DFT results

We ran PBEsol ΔSCF on r2SCAN+rVV10 geometries on an N atom (in a molecule with no bond to the surface; bonded to C and N) of intact adsorbed 1,2,4-triazole on amorphous SiO₂ bearing 4.1 silicon-bound CH₃ groups per square nanometer (surface coverage 0.69 nm⁻²) (remark: not checked against measurements; one small patch, and a learned potential made the glass) and found that its core-level N 1s binding-energy shift (relative to N bonded to C and N in gaseous triazole) is -1.79 eV.
We ran DFT (r2SCAN) on an O atom (bonded to 1 In, 1 Ga and 1 Zn; to 2 In, 1 Ga and 1 Zn without the defect; 2.64 Å from the defect) at an O vacancy holding one H (charge +1; as H on metal; the missing O was bonded to 2 In and 1 Zn; nearest metals In at 2.0 Å, In at 2.2 Å, Zn at 2.6 Å, Ga at 3.4 Å and Ga at 3.6 Å) in amorphous-phase InGaZnO₄ (remark: such values missed their lab check; a learned potential made the glass; includes a lasting rearrangement of the glass) and found that its C_Q(¹⁷O) is 3.99 MHz and its EFG tensor asymmetry is 0.15.
When the reaction H2* → 2 H* on Ru(0001) precovered with 1.9 dmbd per nm² (1.59 nm² cell, dmbd: 2,3-dimethylbutadiene) is calculated with r2SCAN+rVV10//rev-vdW-DF2 (remark: the same calculation in rev-vdW-DF2 missed its lab check on clean surfaces' barriers; the clean surface's cell may differ in width), the E_TS(covered) − E_TS(clean), both relative to the gas phase is 0.04 eV.
We ran HSE06 ΔSCF on r2SCAN+rVV10 geometries on a Cl atom (in ClMoO2; bonded to Mo; accepting an H bond from O) of the adsorbed product of the step O-H* + MoO2Cl2 → O-MoO2Cl* + HCl on hydroxylated m-HfO₂(001) slab with 7.6 bridge-bonded OH per nm² of surface (surface coverage 0.95 nm⁻²) (remark: not checked against measurements; the product may have lower forms) and found that its chemical shift ΔE_b of the chlorine 2p3/2 binding energy relative to chlorine bonded to molybdenum in MoO₂Cl₂ vapour is -2.86 eV.